Crystal & Case & Method & Remark & Energy change for decomposition of gaseous CH$_4$ into adsorbed C and 2 H$_2$(g) (negative if energy is released) [eV] \\
\hline
adatom of carbon on the Ti$_5$Si$_3$(0001) surface terminated by a mixed silicon–titanium layer & 2.1 C/nm², most stable site & r2SCAN+rVV10 on rescaled rev-vdW-DF2 geometries & the same calculation in rev-vdW-DF2 missed its lab check on pure metals; the slab may have a lower magnetic state & 1.02 \\